First-principles data

crystal, symmetry, method, remark, result
Ca2Si3O8, "C2/m, No. 12", HSE06, -, theoretical smallest direct gap 6.647 eV
Au2GeS3, "Cc, No. 9", GGA-PBEsol, without LO-TO splitting, highest zone-center phonon 392 cm-1